Formula  Symmetry  Case  Theory  Remark  Phonon heat conductivity at a temperature of 200 K [W/(m K)]  Phonon heat conductivity at a temperature of 400 K [W/(m K)]  Phonon heat conductivity at a temperature of 600 K [W/(m K)]
α-Al2O3  R-3c  Bi on Al's site, charge +2, no free-carrier scattering, 1e20 defects/cm³, averaged over directions  HSE06 (partly with r2SCAN force constants) + T-matrix and Boltzmann transport  the same calculation in r2SCAN missed its lab check on dopants that give free carriers; the defect's scattering is probably a little low; may not be converged in the phonon mesh  34.9  18.4  13.0